Simulation summary

Crystal & Space group & System & Theory & Calculated smallest direct gap [eV] \\
\hline
S$_2$SeZn$_3$ & I-4m2, No. 119 & - & PBE0@PBE & 3.662 \\
ClNa$_3$O & Pm-3m, No. 221 & - & GW (G0W0@PBE) & 4.159 \\
defect chalcopyrite Ga$_2$S$_4$Zn & I-4, No. 82 & with the lattice vectors of CdGa$_2$S$_4$ & DFT (PBEsol) & 1.954 \\
InAl2N3 & P3m1 & -3% biaxial strain in the (0001) plane & HSE06 hybrid DFT & 2.163 \\